We ran r²SCAN + SOC on monoclinic Rb2SiTeSe2 [C2/m] and found that its hole-band spin splitting is 0.00 meV, its spin-splitting coefficient α_VB is 0.00 eV Å, its spin-splitting energy ΔE (CB) is 0.00 meV and its k-linear conduction-band spin-splitting coefficient is 0.00 eV Å.

We ran r2SCAN on cubic rubidium potassium cobalt hydride (Rb2KCoH6) [Fm-3m] and found that its ΔH_f is -0.29 eV per atom.